α-cristobalite SiO2(101) with 2.4 OSiMe3 and 2.4 OH per nm², band of the rock of CH3 bonded to Si (mixed with the bend of OH bonded to Si; antisymmetric Si-C stretch of CH3 bonded to Si; the highest in wavenumber of 3 such; 14 modes per cell), 1.6 nm² cell
functional: r²SCAN+rVV10
remark: such values missed their lab check in r2SCAN+rVV10; one of several forms of this termination
harmonic wavenumber of the lowest mode in the band: 841 1/cm
harmonic wavenumber of the highest mode in the band: 882 1/cm
harmonic wavenumber for polarization perpendicular to the surface: 875 1/cm
harmonic vibrational frequency (E ∥ surface): 856 1/cm

otherwise H-covered Si(001)-2×1, band of the Si-Cl stretch of Cl bonded to Si (2 modes per cell) at the reacting site after the step SiH2Cl2(g) → SiH2Cl* + Cl* (at the two atoms of one dimer (bare Si and bare Sn)), 2.4 nm² cell
functional: r²SCAN+rVV10
remark: the product may have lower forms
harmonic wavenumber of the lowest mode in the band: 518 1/cm
harmonic wavenumber of the highest mode in the band: 534 1/cm